Computed values

| Compound | Case | Theory | Remark | Result |
|---|---|---|---|---|
| α-cristobalite SiO₂(101) surface with 4.9 single silanol groups per nm² | band of the antisymmetric C-H stretch of CH2 bonded to C and Mo (one mode per cell) at the reacting site after the step O-MoCl4* + BEt3 → O-MoEtCl3* + BEt2Cl (earlier: MoCl5 binds at O-H and loses Cl as HCl), 1.6 nm² cell | PBEsol | the product may have lower forms | mean length of the stretching bonds 1.098 Å |
| (0001)-oriented β-Si₃N₄ with 6.0 NH₂ and 6.0 NH surface species per nm² | band of the antisymmetric N-H stretch of weakly hydrogen-bonded NH2 bonded to Si (3 modes per cell) at the reacting site before the step N-H* + Ru(EtCp)(dmpd) → N-Ru(EtCp)* + Hdmpd (dmpd = 2,4-dimethylpentadienyl), 1.5 nm² cell | PBEsol | - | mean length of the stretching bonds 1.023 Å |
| Ru(0001) surface with a (2×2) overlayer of O in hcp hollows at 0.25 ML coverage | band of the symmetric Ru-O stretch of O bonded to In and three Ru (mixed with the O-In stretch of In bonded to two C and O; one mode per cell) at the reacting site after the step InMe3 → InMe2* + Me*, 1.0 nm² cell | r2SCAN+rVV10 | the product may have lower forms | mean length of the stretching bonds 2.076 Å; Cartesian force constant between the bond's two atoms (along the bond) 6.8 eV/Å²; share of the named motion in the band 51 % |